First-principles data

a thermal average over PBEsol's bands (fitted to HSE06's) predicts that CaAs2O6 (space group P-31m) has an electrons' conductivity mass on HSE06's bands of 0.478 mₑ.
r²SCAN, from the optical spectrum predicts that AlLa3O (space group #221) has a plasma energy of the free electrons of 3.86 eV.
hybrid DFT (HSE06) predicts that Si2Se (space group #63) has a computed band gap of 0.50 eV.
DFT (r2SCAN) predicts that Tl3Y2 (space group #83) has a volume of 27.1 Å³ per atom.
hybrid DFT (HSE06) gives nitryl hexafluoroantimonate (space group #65) a computed band gap of 5.76 eV.
DFT (r2SCAN) predicts that Sr2RhO4 (space group I4/mmm) has a formation energy of -2.20 eV per atom.
G0W0@PBEsol predicts that RuCoSc (space group #74) (start: PBEsol) has a lifetime of electrons at 2 eV by G0W0 from PBEsol of 5.8 fs, an inelastic mean free path of electrons at 2 eV by G0W0 from PBEsol of 1.3 nm, a lifetime of holes at 2 eV by G0W0 from PBEsol of 2.6 fs, an inelastic mean free path of holes at 2 eV by G0W0 from PBEsol of 0.7 nm and an inelastic mean free path of electrons at 5 eV by G0W0 from PBEsol of 0.5 nm.
DFT (r2SCAN) predicts that Bi4Hf5 (space group #193) has a computed band gap of 0.00 eV.
r²SCANh gives hexagonal barium metatitanate (space group #194) an electronic permittivity of 5.10, a lowest optical vibration at Γ of -123 cm⁻¹ and a highest vibration at Γ, with the longitudinal shift of 793 cm⁻¹. Experimentally, BaTiO3 (P4mm) has an electronic permittivity of 5.76 (approximate, square of visible refractive index 2.4).
r²SCAN, for the best-conducting or the mean polarisation gives Pt5B2 (space group #15) (remark: above a zero of ε1 at 1.35 eV that is too damped to count) an energy of the lowest plasmon for the best-conducting or the mean polarisation of 23.24 eV.
r²SCAN, with independent particles predicts that CoFe6 (space group #166) has a film's extinction coefficient k at 193 nm of 1.62, a film's refractive index n at 193 nm of 0.82 and a thickness for an optical density of 3 at 193 nm of 71 nm.
r²SCANh gives Sc2GeTe4 (space group #166) a static dielectric constant of 112.9.
HSE06, on the structure from r²SCAN+U, of the electrons alone, at long wavelengths predicts that BaFe2O4 (space group Cmc21) has a birefringence of 0.075 and a refractive index of 1.977.
DFT (r2SCAN) gives HfScSb (space group #129) a density of 8.37 g/cm³, an energy above competing phases of 17 meV/atom, a cohesive energy of 5.08 eV/atom and a states at Fermi level of 0.82 per eV per atom.
Boltzmann equation in PET-MAD, on a structure that the potential relaxed and DFT didn't gives SnZnCs2Te4 (space group #121) (temperature: 300, grain: 20) a mean lattice thermal conductivity in grains of 20 nm at 300 K by the Boltzmann equation in a learned potential of 0.62 W/(m K).
r²SCAN+U gives CaAl2P2O8F2 (space group #5) a shear modulus of 61 GPa and a Young's modulus of 155 GPa.
DFT (r2SCAN) gives Nb2SrLi2O7 (space group #63) a shear modulus of 77 GPa and a Young's modulus of 191 GPa.
hybrid DFT (HSE06) predicts that Li2TiTeO6 (space group P2/c) has a volume of 10.5 Å³ per atom.
DFT (r2SCAN) predicts that a (21-30) slab of InScO3 (space group #185) has a surface energy of 0.99 J/m².
Eliashberg theory (on r²SCAN's linear response, with PBEsol's spin-orbit correction) gives Nb2Hf2C3 (space group #12) a Sommerfeld coefficient γ in r2SCAN, with any correction for spin-orbit coupling of 6.44 mJ/(mol K²), a superconducting temperature by anisotropic Eliashberg theory in r2SCAN, with any correction for spin-orbit coupling of 0.0 K, an electron-phonon coupling λ of 0.30, a superconducting temperature by isotropic Eliashberg theory in r2SCAN, with any correction for spin-orbit coupling of 0.0 K, a product of λ and the phonons' mean square energy in r2SCAN, with any correction for spin-orbit coupling of 610 meV² and a logarithmic mean energy of the phonons that couple of 29.9 meV.
r²SCAN, from the optical spectrum predicts that V2AlB6 (space group P6/mmm) has a plasma energy of the free electrons of 3.48 eV.
DFT (r2SCAN) predicts that magnesium dodecaboride (space group #225) has a net magnetic moment of 0.00 μB per atom.
hybrid DFT (HSE06) gives barium copper tin sulfide (space group #152) (temperature: 300) a lattice thermal conductivity along c at 300 K by the Boltzmann equation in HSE06 of 1.47 W/(m K).
HSE06 with spin-orbit coupling where it matters, at 300 K predicts that ordered GaTe0.25Se0.75 (space group #186) has a density-of-states mass of the holes in HSE06 of 0.62 mₑ.
r²SCAN+U predicts that spinel Cu2GeO4 (space group #141) has a bulk modulus of 122 GPa.
r²SCAN+rVV10 gives GaNaTeSe (space group #24) a computed least direct gap of 2.18 eV.
r²SCAN's bands fitted to HSE06's (with spin-orbit coupling) predicts that ullmannite-type IrBiSe has a band gap of the bands used, in HSE06 with spin-orbit coupling of 1.03 eV.
hybrid DFT (HSE06) predicts that Th2S3-type dititanium trioxide has a computed band gap of 0.88 eV. Experimentally, Ti2O3 (corundum) has a band gap of 0.1 eV (approximate, low-temperature semiconducting phase).
phonons at Γ and the response to a field (r²SCAN+rVV10) gives Sb2TeS2 (space group R3m) a static permittivity, as AMSET was given it of 217.5 and a polar phonon's effective energy of 25 meV.
DFT (r2SCAN) predicts that ordered AgGaSe1.5S0.5 (space group #5) has a lattice thermal conductivity along a at 300 K by the Boltzmann equation in r2SCAN of 0.55 W/(m K), a lattice thermal conductivity along b at 300 K by the Boltzmann equation in r2SCAN of 0.52 W/(m K), a lattice thermal conductivity along c at 300 K by the Boltzmann equation in r2SCAN of 0.50 W/(m K), a free path beyond which half of the heat is carried at 300 K by the Boltzmann equation in r2SCAN of 3.3 nm, a mean lattice thermal conductivity with one isotope of each element at 300 K by the Boltzmann equation in r2SCAN of 0.52 W/(m K) and a share of the heat-carrying phonons' scattering that is by four-phonon collisions at 300 K by the Boltzmann equation in r2SCAN of 38.1 %.
HISS gives Cu2CdSnTeSe3 (space group Cm) a computed band gap by HISS of 0.95 eV and a computed excess of the least direct gap over the band gap by HISS of 0.00 eV.
HSE06+D3 predicts that Ag2SiSeS2 (space group #36) has a formation energy of -0.40 eV per atom.